Computed values

r²SCAN-D4//ωB97X-D3(BJ) gives the vapor-phase oxidative addition (OA) step RuCl4 + HI → RuHCl4I (remark: the same calculation in ωB97M-V missed its lab check on activation energies; a ground state's spin is unsure; spin-contaminated; a far lower saddle may exist) a H(TS) − H(separated reactants) at 298 K on the triplet (S = 1) surface of 73.8 kJ/mol.

harmonic transition-state theory on rev-vdW-DF2 gives the surface reaction RhH(CO)4_ads → RhH(CO)3_ads + CO_ads on Rh(111) with an O precoverage of 7.9 × 10¹⁴ atoms/cm² (A = 1.01 nm²) (remark: this method missed its lab check on clean surfaces' barriers; the layer rearranges into a higher form than its reference, and a lower one may exist; the search may have missed a lower arrangement of the layer; no saddle, and the path may rise further; may be too fast, as any rise to the separated fragments isn't counted) a decadic logarithm of the reactive sticking coefficient at 300 °C in the absence of blocking by the layer of 0.0.